Computed values

BaP₈ (P-1, triclinic)
functional: DFT (r2SCAN)
lattice thermal conductivity in its best direction at 300 K by the Boltzmann equation in r2SCAN: 4.56 W/(m K)